Calculated properties

hybrid DFT (HSE06) predicts that cubic Pb2ZnTeO6 (space group Fm-3m) has a magnetization M of 0.0 μB per atom. DFT (r2SCAN) gives trigonal CoNi8Cu6 (space group P-3m1) (remark: the magnetic order is undecided) a magnetization M of 0.5 μB per atom. DFT (r2SCAN) gives cubic ScCu2Al (space group Fm-3m) a magnetization M of 0.0 μB per atom. r2SCAN+rVV10 gives tetragonal Ca(PF6)2 (space group P-4m2) a magnetization M of 0.0 μB per atom. DFT (PBEsol) gives tetragonal Li2TiTaAl4 (space group P4/mmm) a magnetization M of 0.0 μB per atom. r2SCAN+rVV10 predicts that rhombohedral Y9Bi2RuSe6 (space group R-3) has a magnetization M of 0.0 μB per atom. r2SCAN+rVV10 predicts that monoclinic AgBe4Au7O16 (space group C2/m) has a magnetization M of 0.0 μB per atom. DFT (r2SCAN) predicts that tetragonal AgMnS2 (space group I-42d) has a magnetization M of 1.0 μB per atom. r2SCAN+rVV10 predicts that orthorhombic LaYSe3 (space group Fddd) has a magnetization M of 0.0 μB per atom. DFT (r2SCAN) predicts that hexagonal CsPaO3 (space group P63/mmc) has a magnetization M of 0.0 μB per atom. r2SCAN+rVV10 gives tetragonal Mg2Sc3S5 (space group I4/mmm) a magnetization M of 0.0 μB per atom. r2SCANh gives tetragonal Ag3AsSe4 (space group I-42m) a magnetization M of 0.0 μB per atom.